formula, symmetry, system, theory, result
ZrMnFe, "Amm2, #38", -, r2SCAN, shear modulus 76 GPa; Young's modulus 185 GPa
MgZnFe4O8, F-43m, -, r2SCAN+U, volume 10.8 Å³ per atom
SrCa2MgSi2O8, P-3, (01-11) surface, r2SCAN, surface energy 1.15 J/m²
Li₃Ca₂SbO₆, "C2/m, #12", -, HSE06, computed least direct gap 5.07 eV; computed band gap with spin-orbit coupling 5.03 eV
Rb₂In₂As₂O(0001) surface, "P6₃/mmc, #194", -, r2SCAN+rVV10, ionization potential 2.06 eV
YNiC, "P4₂/mmc, #131", compare: mixture, PBEsol against the same mixture relaxed again, energy in PBEsol above the mixture of its competing phases -14 meV per atom
V₄AlC₃ MAX phase, -, -, the RPA on formation and cohesion (on r2SCAN's orbitals), formation energy by the RPA -0.56 eV per atom
NaCr₂S₄(101) surface, "P2/m, #10", -, r2SCAN, surface energy 0.44 J/m²
Mg₂GaSbN₄, "Pc, #7", -, "a learned potential, quasi-harmonic to first order, on a structure that the potential relaxed and DFT didn't", mean linear thermal expansion at 300 K by a learned potential 4.5 10⁻⁶/K; mean linear thermal expansion from 300 to 1000 K by a learned potential 6.2 10⁻⁶/K; mean Grüneisen parameter at 300 K by a learned potential 0.83; thermal pressure coefficient at 300 K by a learned potential 1.89 MPa/K
Ni3Pd5, P4/mmm, -, r2SCAN, density 10.93 g/cm³; energy above competing phases 18 meV/atom; cohesive energy 4.31 eV/atom; states at Fermi level 1.01 per eV per atom
Nb₃Mn₃C, "Fd-3m, #227", -, PBEsol, volume 12.9 Å³ per atom
Al4SiC4, Pnma, (101) surface, r2SCAN, surface energy 2.09 J/m²
BaCuB₂O₅, "C2, #5", "double counting: fixed, bands: r2scan, kelvin: 600", "r2SCAN+DMFT at 600 K with a fixed double counting, paramagnetic", paramagnet's gap by DMFT 3.0 eV; paramagnet's largest lasting local moment along one axis by DMFT 0.81 μB; largest instantaneous local moment along one axis by DMFT 0.91 μB
Fe₂Co₃Ga, "P-3m1, #164", -, r2SCAN with spin-orbit coupling in second variation, orbital moment of the most magnetic atom in r2SCAN 0.041 μB
Ga₂SiS(211) surface, "I-42d, #122", -, r2SCAN, surface energy 0.79 J/m²
Ti₂Ge(111) surface, "I4/mcm, #140", -, r2SCAN, work function 3.98 eV